Calculated properties

Formula	Space group	Case	Theory	Remark	Result
IrSi(0 1 1) surface	Pnma, orthorhombic	outer planes as cut: Ir2/Si2/Si2/Ir2 at depths of 0.0/0.8/1.9/2.7 Å, axes: 5.6 × 3.3 × 6.3 Å	RPBE//rev-vdW-DF2	not checked against measurements	surface energy 2.22 J m⁻²
free-standing (10-10) film of 4 cation layers cut from hexagonal (P-3m1) La2O3	-	orientation given in the axes of a 3.9 × 3.9 × 6.1 Å cell, both faces clean	PBEsol on r²SCAN+rVV10 geometries	not checked against measurements; it may have no barrier to the lower form; only metastable	surface energy (mean of both faces) 1.39 J m⁻²; energy relative to the bulk hexagonal (P-3m1) phase 515.9 meV per cation; abs(E_vac(top face) − E_vac(bottom face)) 0.03 eV